missing oxygen atom in amorphous Al-Sn-Zn oxide with Al, Sn and Zn in the atomic ratio 1:2:4, EF = E_CBM, μ = ½E(O2) by r²SCAN (remark: a learned potential made the glass; not checked against measurements) → standard deviation of the site-dependent formation energy for the charge state q = +2 0.74 eV, standard deviation of the site-dependent formation energy for the charge state q = 0 0.37 eV
a-SiO2 (4.1 OH/nm²), Br atom (in Br2Sn; bonded to Sn; one of 2 alike) of the adsorbed product of the step O-H* + O-SnBr3* → (O)2SnBr2* + HBr (earlier: SnBr4 binds at O-H and loses Br as HBr), at a coverage of 0.69/nm² by PBEsol ΔSCF on r2SCAN+rVV10 geometries (remark: its lab check passed, but had no case like this; one small patch, and a learned potential made the glass; the surface is metastable, as it has a lower form; the product may have lower forms) → Br 3d5/2 binding energy (referenced to the vacuum level of the adsorbate-free surface, calibrated to one measured line) 76.21 eV
AlAs (F-43m) with O on 1.56% of the As sites (3.4×10²⁰ cm⁻³), periodic array of neutral dopants, at the undoped r2SCAN lattice, site symmetry 3m, no spin-orbit coupling by r²SCAN (remark: not checked against measurements) → oxygen character of the conduction band edge 0.4 %, CBM exchange splitting ΔEex (minority − majority) 0.020 eV
HfZrO4 [No. 7], oxygen divacancy (Vac_O–Vac_O), on the O site with 2 Hf + 1 Zr neighbours at a mean 2.11 Å and the O site with 2 Hf + 2 Zr neighbours at a mean 2.19 Å, net spin 0 μB at charge +2 and 1 μB at charge +1 by HISS (remark: a lower electronic state was found; such barriers missed their lab check, and real ones can be far lower) → ΔEb for e⁻ capture (Marcus), initial charge state +2 0.10 eV
single O vacancy in the near-interface region of an amorphous SiO2/(-201)-oriented β-Ga2O3 structure, 3.7 Å into the β-Ga2O3 layer from interface 1, site with 3 gallium neighbours by HISS (remark: one site in one model; a nearby site is lower; a lower state of another sort isn't counted; not converged with the cell's size; the same calculation in HSE06 missed its lab check) → U_eff (q = +1) -0.57 eV
galena (PbS) [Fm-3m], interstitial Ag by r2SCAN+rVV10 → nearest-neighbor Ag-S distance (charge state +1) 2.60 Å
surface-hydroxylated m-HfO2(-111) (2.3 OH_t and 2.3 OH_br per nm²), Cl atom (bonded to Ga) of intact adsorbed GaCl3, at a coverage of 0.76/nm² by r2SCAN on r2SCAN+rVV10 geometries → ground-state Bader charge of Cl -0.59 e, Bader charge on Cl in the core-hole state, including the charge of the hole 0.13 e, adsorbate's uptake of Bader electrons in response to core ionisation (overstates the charge transfer) 0.16
reaction TiBr* → Ti* + Br* on Si/Ti-terminated C54-TiSi2(131) (axes a < b < c) by harmonic transition-state theory on optB88-vdW//rev-vdW-DF2 (remark: the same calculation in rev-vdW-DF2 missed its lab check on barriers) → base-10 logarithm of the forward reaction rate constant in s⁻¹ at 200 °C 4.4, base-10 logarithm of the forward reaction rate constant in s⁻¹ at 300 °C 5.8, base-10 logarithm of the forward reaction rate constant in s⁻¹ at 400 °C 6.7, log10 of the site-normalized backward rate constant in s⁻¹ at unit coverages, 300 °C 11.2
the reaction SiF3I* → SiF2I* + F* on Si-terminated Mo5Si3(110) by rev-vdW-DF2 (remark: not checked against measurements) → ΔE_rxn (species adsorbed separately) -0.62 eV
zinc-blende InP [No. 216], H-P pair (H_i–P_In), charge +1, C3v symmetry, local vibrational mode: the 3rd highest of 9 found about its light atoms, 2-fold degenerate by PBEsol at r2SCAN's lattice (remark: further local modes may be missing) → harmonic frequency calculated in the 64-atom host supercell with one k-point 373 1/cm
Co_Al at the Σ5(210)[001] STGB in NiAl (CsCl structure), solute coverage of 1.36 nm⁻² by LDA + Landauer transport (remark: the same calculation in r2SCAN missed its lab check on pure metals' clean boundaries; what a magnetic solute adds depends strongly on the functional; the functionals differ on the solute's moment; may not be converged) → ΔRA relative to the clean boundary 0.098 fΩ m², ASR (area-specific resistance) 0.872 fΩ m², mean electron reflection probability 47.2 %, ballistic Landauer conductance per unit area 0.5412 ×10¹⁵ S/m²
zinc-blende ZnSe [No. 216], Li-Li pair (Li_Zn–Li_Zn), charge 0, Cs symmetry, local vibrational mode: the 2nd highest of 4 by RPBE at r2SCAN's lattice → harmonic frequency calculated in the 64-atom host supercell with one k-point 415 1/cm
substitutional Al on the Ta site 3.3 Å below the N-terminated ε-TaN(10-11) surface by rev-vdW-DF2 (remark: this method missed its lab check on pure metals) → formation energy of substitutional Al on the Ta site (referenced to the elemental solids) 1.63 eV
bond scission in adsorbed CHCCHC to give 2 CHC* on Ir(100) by rev-vdW-DF2 (remark: this method missed its lab check) → intrinsic activation energy of the surface step, from the adsorbed reactant 1.36 eV
the gas-phase dissociative ionization e⁻ + Sn(iPr)(NMe2)2 → Sn(iPr)(NMe2) + NMe2⁺ (rearranged) + 2 e⁻ by r2SCAN-D4//ωB97X-D3(BJ) (remark: not checked against measurements) → thermodynamic threshold energy at 0 K 7.10 eV
hydroxylated anatase TiO2(001), with 4.7 terminal OH per nm², reaction O-H* + MgCp2 → O-Mg(C5H5)* + CpH (first ligand exchange), 1.28 nm² cell by HSE06-D3(BJ)//r2SCAN+rVV10 (remark: r2SCAN+rVV10 missed its lab check on barriers; the path ends above the lowest product, and the step's own rise may be far lower) → energetic span δE, max(Ej − Ei) with state j after state i, desorption included 0.45 eV
La interstitial in a-Ti38B25N37, optimized from starting points in the largest free-volume pockets, avg. over sites by PBEsol on r2SCAN geometries (remark: the same calculation in r2SCAN missed its lab check; a learned potential made the glass; other atoms move most in some hops; single hops understate the barrier to diffusion) → single-hop diffusion barrier, easiest hop 2.02 eV, solution energy at the saddle point of the lowest-barrier hop, relative to bulk La 1.54 eV
reactant complex of the gas-phase protolysis SiF(CH3)2(N(CH3)2) + HF → SiF2(CH3)(N(CH3)2) + CH4, spin singlet by r2SCAN-D4//ωB97X-D3(BJ) (remark: not checked against measurements) → H_rel (298 K, separated reactants as zero) -49.6 kJ mol⁻¹
GeH4 adsorbed on bare In0.5Ga0.5As(110), coverage 0.69 per nm², intact by r2SCAN+rVV10 (remark: the alloy is an ordered stand-in) → closest bonding distance of adsorbate H to surface In 2.32 Å, largest change in Ge-H bond length on adsorption 0.030 Å
α-In2Se3-type AlInTe3 QL, atomic order Te-Al-Te-In-Te (bottom first), top-tetrahedral reversed form strained to the lattice of the bottom-tetrahedral polar form by r²SCAN (remark: not checked against measurements) → calculated VBM–CBM gap 1.3 eV
As_In near the HfO2/In-terminated InAs(001) interface, 6.7 Å into the InAs from interface 2, the lower cation-terminated (001) face of InAs against HfO2, at a site bonded to 4 As by HSE06 (remark: one site in one model; one charge is only metastable; this method missed its lab check) → vertical charge transition level above the InAs VBM (charge +2 → +1) 0.52 eV, lattice relaxation energy following the vertical +2 → +1 transition 0.20 eV, vertical charge transition level above the InAs VBM (charge +1 → +2) 0.09 eV, lattice relaxation energy following the vertical +1 → +2 transition 0.23 eV, mass-weighted displacement ΔQ between charge states +2 and +1 2.9 amu^½ Å
TiC [Fm-3m], Sb migration by the vacancy mechanism, on Ti's site, paired with a vacancy of Ti by PBEsol on r2SCAN geometries (remark: not checked against measurements) → vacancy–solute binding energy, positive for attraction 1.66 eV
clean m-ZrO2(-111), surface Zr atom (bonded to 6 O, and to S of the adsorbate; 1.3 Å below the adsorbate-free surface's top heavy atom) beside reacted MeSH (split into CH3S (on Zr) and H (on O)), at a coverage of 0.75/nm² by r2SCAN+rVV10 (remark: other products may be lower) → Zr-O bond length (min) 2.07 Å, max. Zr-O bond distance 2.26 Å, bond length between surface Zr and adsorbate S 2.63 Å
clean (111) surface of copper, intact adsorbed SiPh(OMe)3, at a coverage of 0.67/nm² by r2SCAN on r2SCAN+rVV10 geometries → adsorbate-modified work function 3.49 eV